Computed values

formula	system	functional	E_vac − E_CBM [eV]	expt.
m-ZrO2	(010) slab, 10.5 Å slab	DFT-LDA	1.9	ZrO2 (phase not stated): electron affinity = 2.5 eV